First-principles data

Task: estimate the PBEsol on HSE06 geometries result for the N_C–Si_C center in 4H-silicon carbide (4H polytype, charge 0, spin 1/2, on the hexagonal site of C and the quasi-cubic site of C, about Cs symmetry, nucleus: C with 4 Si at 1.87 to 1.91 Å, 3.53 Å from the atom with the most spin, mean of 2 alike) (remark: this charge is never the stable one).
Answer: isotropic ¹³C hyperfine coupling a 21.6 MHz, axial ¹³C hyperfine coupling b (A∥ = a + 2b) 0.19 MHz and net spin on the atom (in its Voronoi cell) 0.005 electrons

Q: What does r2SCAN+rVV10 give for planar-constrained hexagonal h-Al0.67Sc0.33N with 16.7% of the cations replaced by Y (lattice-matched in plane to wurtzite (0001), biaxially strained by +3%, one SQS supercell (Al24Sc16Y8N48))?
A: The effective coordination number of N is 4.1 and the mean bond length of N is 2.045 Å.

Task: estimate the DD-r2SCAN result for Ag_In in bixbyite indium oxide (In site type: 6 × O at mean 2.19 Å, spin polarization 1 μB at q = +1 and 0 μB at q = 0, metastable minimum used for q = +1) (remark: such values missed their lab check).
Answer: emission width at 0 K (electron capture at charge +1) 0.47 eV

Q: What does hybrid DFT (HSE06) give for a Si atom (bonded to 4 O at 1.59 to 1.63 Å; 7.3 Å from the defect's centre; 0.6 Å into the amorphous SiO2 from the interface) at interstitial H (charge +1; 2.1 Å into the amorphous SiO2 from the interface) in a stack of orthorhombic Hf0.5Zr0.5O2(100) film on an amorphous SiO2 substrate (remark: one small model of the interface; the alloy is an ordered stand-in)?
A: The intrinsic-atomic-orbital (IAO) charge of Si (ground state) is 1.75 e.

Q: What does DFT (r2SCAN) give for an O atom (bonded to 2 Ga and 1 Zn; 3.05 Å from the defect) at interstitial H (charge -1; as H on metal; nearest metals Ga at 1.6 Å, Zn at 1.8 Å, Zn at 3.0 Å, Ga at 3.4 Å and Ga at 3.4 Å) in Ga-Zn-O in the amorphous phase (Ga:Zn at. ratio 2:1) (remark: such values missed their lab check; a learned potential made the glass; usually not the lowest form at this charge)?
A: The quadrupole coupling C_Q of ¹⁷O is 5.05 MHz and the field-gradient asymmetry η is 0.84.

Task: estimate the rev-vdW-DF2 result for the elementary step SiBr* → Br* + Si* on the Si-terminated Mo5Si3(110) slab (remark: not checked against measurements).
Answer: reaction energy (each species adsorbed separately) -0.26 eV

Q: What does RPBE//rev-vdW-DF2 give for SiH2I adsorbed on the Ni/Si-terminated (111) surface of NiSi precovered with 1.3 iPr-amd per nm² (1.54 nm² cell, iPr-amd: N,N'-diisopropylacetamidinate) (remark: the same calculation in rev-vdW-DF2 missed its lab check on clean surfaces; the clean surface's cell may differ in width)?
A: The change in adsorption energy from the clean surface (positive if weaker) is 0.59 eV.

Q: What does HSE06 ΔSCF on r2SCAN+rVV10 geometries give for a Ta atom (bonded to 4 N, and to O of the surface) of intact adsorbed Ta(NtBu)(NMe2)3 on hydroxylated α-Al2O3 (0001) facet with bridge-bonded OH at a surface concentration of 15.3/nm² (coverage 0.73 × 10¹⁴ cm⁻²) (remark: its lab check passed, but had no case like this; its calibration, in a metal, may not carry over; less sure for a transition metal in a compound)?
A: The core-level Ta 4f7/2 binding energy (from the vacuum level of the adsorbate-free surface, calibrated to one measured line) is 28.44 eV.

Q: What does DFT (r2SCAN) give for the O atom (of those within 4 Å) whose 1s level changes most at an O vacancy (charge 0) in Ga-Zn-O in the amorphous phase (Ga:Zn at. ratio 1:2) (remark: such values missed their lab check; a learned potential made the glass; some sites include a lasting rearrangement of the glass)?
A: The size of the quadrupole coupling C_Q of ¹⁷O (mean over 28 sites) is 3.60 MHz, the size of the quadrupole coupling C_Q of ¹⁷O (lowest of 28 sites) is 1.29 MHz, the size of the quadrupole coupling C_Q of ¹⁷O (highest of 28 sites) is 5.95 MHz, the scatter (1σ) of the size of the quadrupole coupling C_Q of ¹⁷O (over 28 sites) is 1.24 MHz, the size of the quadrupole coupling C_Q of ¹⁷O (mean over the 6 sites where it's bonded to 2 Ga and 1 Zn) is 4.72 MHz and the size of the quadrupole coupling C_Q of ¹⁷O (mean over the 5 sites where it's bonded to 1 Ga and 2 Zn) is 4.42 MHz.

Q: What does r2SCAN-D4/SMD//B3LYP-D4 with no outer waters give for the aqueous equilibrium [Zr(C5H7O2)(OH)(H2O)4]²⁺ + C5H8O2 ⇌ [Zr(C5H7O2)2(H2O)4]²⁺ + H2O (ligand, in any protonation state: acetylacetonate) (remark: not checked against measurements, and ωB97M-V/SMD's mean absolute error on binding constants is 9.3 log units)?
A: The log10 of the equilibrium constant at 25 °C is 8.1.

Q: What does rev-vdW-DF2 give for surface-bound Rh(c-CCHCHCHCH) on Rh (100) (remark: an adsorbate's ring lies on the surface, and has nearly left its metal)?
A: The shortest bond from adsorbate Rh to surface Rh is 2.53 Å, the shortest bond from adsorbate C to surface Rh is 2.14 Å, the Rh-C bond length within the adsorbate is 1.95 Å and the longest C-C bond length within the adsorbate is 1.47 Å.

Task: estimate the r2SCAN+rVV10 result for polar orthorhombic (Pca21) HfO2 with Ti on 6.25% of the cation sites (clamped to the polar phase's (001) plane at 0% biaxial strain, in its own lowest orientation, one quasi-random Hf30Ti2O64 cell).
Answer: effective coordination number of Ti 6.0, mean bond length of Ti 2.021 Å, effective coordination number of Hf 6.8, mean bond length of Hf 2.129 Å, effective coordination number of O 3.4 and mean bond length of O 2.120 Å

Task: estimate the HSE06 on r2SCAN geometries result for an In atom (bonded to 5 O; 2.87 Å from the defect) at an O vacancy holding one H (charge +1; as H on metal; the missing O was bonded to 2 In and 2 Zn; nearest metals Zn at 2.0 Å, Zn at 2.0 Å, In at 2.2 Å, In at 2.9 Å and Zn at 3.2 Å) in In-Zn-O in the amorphous phase (In:Zn at. ratio 1:5) (remark: such values missed their lab check, which had only other elements; a learned potential made the glass).
Answer: quadrupole coupling C_Q of ¹¹⁵In 258 MHz

Task: estimate the HISS result for a single F-for-O substitution in an amorphous oxide with cation composition In:Ga:Zn = 5:1:6 (O site, defect-free cell: d(O–In) = 2.03, 2.09 Å, d(O–Zn) = 2.05, 2.44 Å) (remark: a learned potential made the glass; not checked against measurements; one site in one model).
Answer: Fermi level, counted upwards from the conduction band minimum, at which the ion takes two electrons and parts into a neutral O vacancy and a distant ion (charge +1) 0.06 eV

Q: What does DFT (r2SCAN) give for an ordered alloy with Nb on 1 of 16 Ru sites in ruthenium [No. 194] (neutral Ru15Nb supercell, space group P-6m2, uniaxial tension along [0001], all other stress components relaxed)?
A: The strain energy (at 1% tensile strain) is 2.2 meV/atom, the strain energy (at 2.5% tensile strain) is 14.0 meV/atom, the strain energy (at 5% tensile strain) is 53.2 meV/atom, the strain energy (at 7.5% tensile strain) is 112.9 meV/atom, the strain energy (at 8.8% tensile strain) is 149.0 meV/atom and the strain energy (at 10% tensile strain) is 188.1 meV/atom.

Q: What does LAK on r2SCAN geometries give for an O atom (bonded to 1 In and 2 Ga; 2.93 Å from the defect) at an O vacancy holding one H (charge -1; as H on metal; the missing O was bonded to 1 In and 2 Ga; nearest metals Ga at 1.6 Å, Ga at 1.6 Å, In at 2.3 Å, In at 3.4 Å and Ga at 3.6 Å) in amorphous In-Ga oxide (In:Ga = 1:1) (remark: such values missed their lab check; a learned potential made the glass; metals trap two of the electrons, and in HSE06 such forms are almost never as stable as charge +1)?
A: The quadrupole coupling C_Q of ¹⁷O is 4.60 MHz.

Task: estimate the DFT (r2SCAN) result for the Se_P–Vac_In center in zinc blende indium phosphide [No. 216] (lowest-energy structure taken separately for each charge).
Answer: relaxation volume (charge -2, Fermi level at the valence band top) -15.7 Å³, relaxation volume (charge -2, Fermi level at the conduction band bottom) -43.1 Å³, slope of the formation energy with tensile biaxial strain in the (001) plane (charge -2, Fermi level at the valence band top) 61 meV/% and slope of the formation energy with tensile strain under uniaxial stress along [110] (charge -2, Fermi level at the valence band top) 30 meV/%

Q: What does hybrid DFT (HSE06) give for interstitial hydrogen near the SiO2/Si(111) heterointerface (0.8 Å into Si from interface 1, 2 Si bonds at q = +1, 1 Si bonds at q = -1) (remark: one site in one model; shallow levels aren't counted; its depth differs with its charge)?
A: The stable charge with the Fermi level at the VBM of Si is 1 e and the stable charge with the Fermi level at the CBM of Si is -1 e.

Task: estimate the PW6B95-D3(BJ)//ωB97X-D3(BJ) result for the gas-phase ligand exchange Rh(Me-amd)(CO)2 + SiH3N(CH3)2 → Rh(N(CH3)2)(CO)2 + SiH3N(C(CH3)(NCH3))(CH3) (Me-amd: N,N'-dimethylacetamidinate) (remark: not checked against measurements).
Answer: reaction enthalpy at 298 K 106.4 kJ/mol

Q: What does DFT (r2SCAN) give for F on O's site next to Mg on Ti's site in tetragonal SrTiO3 [I4/mcm] (charge -1, on the O site with 2 Ti at 1.96 Å and 4 Sr at 2.76 Å) (remark: such values missed their lab check, which had only other elements)?
A: The initial-state Sr 3d binding-energy shift from the perfect crystal (mean over 2 atoms 2.9 Å from the defect's centre) is 0.13 eV, the initial-state Sr 3d binding-energy shift from the perfect crystal (one atom 3.0 Å from the defect's centre, the lower in value of 2 sorts there) is -0.01 eV, the initial-state Sr 3d binding-energy shift from the perfect crystal (one atom 3.0 Å from the defect's centre, the higher in value of 2 sorts there) is 0.05 eV, the initial-state Ti 2p binding-energy shift from the perfect crystal (one atom 3.1 Å from the defect's centre) is -0.15 eV, the initial-state Ti 2p binding-energy shift from the perfect crystal (one atom 3.9 Å from the defect's centre) is -0.28 eV and the initial-state Ti 2p binding-energy shift from the perfect crystal (one atom 4.0 Å from the defect's centre) is -0.27 eV.

Q: What does DFT (r2SCAN) give for interstitial Sn in amorphous SiOCN containing 11% H (for q = +2, averaged over cells with only the lowest-energy site of each counted) (remark: this method missed its lab check; the glass is a bond-switching model)?
A: The distance from Sn to its nearest atom is 2.32 Å.

Q: What does ωB97X-D3(BJ) give for gaseous Nb(iPr)F4⁻ (doublet, anion of: tetrafluoro(isopropyl)niobium)?
A: The Hirshfeld charge on the Nb atom is 0.74 e, the Hirshfeld charge on the isopropyl ligand is -0.32 e, the least positive Hirshfeld charge on one F atom is -0.39 e, the most positive Hirshfeld charge on one F atom is -0.33 e, the Hirshfeld spin population on the Nb atom is 0.83 and the Hirshfeld spin population on the isopropyl ligand is 0.04.

Q: What does DFT (r2SCAN) give for a Zn atom (bonded to 4 O; 2.91 Å from the defect) at interstitial H (charge -1; as a hydroxyl; nearest metals Zn at 2.5 Å, Ga at 2.5 Å, Ga at 2.6 Å, Ga at 2.6 Å and Ga at 2.8 Å) in Ga-Zn-O in the amorphous phase (Ga:Zn at. ratio 5:1) (remark: not checked against measurements; a learned potential made the glass; metals trap two of the electrons; without the cell's charged background, about 0.2 eV higher per unit of positive charge; with the core hole its sign may differ)?
A: The initial-state Zn 1s binding-energy shift (relative to its element's mean in the defect-free film) is 0.57 eV and the initial-state Zn 1s binding-energy shift (relative to the same atom without the defect) is 0.70 eV.

Q: What does r2SCAN-D4/SMD//B3LYP-D4 give for the aqueous cleavage of the In-O bond of In(OH)2(H2O)-OSn(OH)3 (a cluster model of an oxide of In, Ga, Zn or Sn, such as IGZO or ITO) by oxalic acid (3 additional explicit H₂O, etchant at 1 mol L⁻¹, path starting with binding of the new group at the metal center) (remark: this method missed its lab check; no saddle was found, so a constrained structure stands in for it; includes the metal's uptake of water; the metal may hold too few waters; forms with a further bridge, which can be much lower, were left out)?
A: The Gibbs energy of the second transition state relative to the separated reactants (In-O forms, 25 °C) is -100.2 kJ/mol.